compound, theory, remark, decadic logarithm of the forward rate coefficient in s⁻¹ at 200 °C, decadic logarithm of the forward rate coefficient in s⁻¹ at 300 °C, decadic logarithm of the forward rate coefficient in s⁻¹ at 400 °C
reaction MoH2(Cp)* → MoH2* + (Cp)* on Si-terminated tetragonal MoSi2(112), harmonic transition-state theory on RPBE//rev-vdW-DF2, a much lower path may exist; the saddle is mainly another motion than the bond's breaking, -3.4, -0.3, 1.8